[r2SCAN] InSn2BrCl4 [I4/mcm]: cell volume per atom = 30.1 Å³ per atom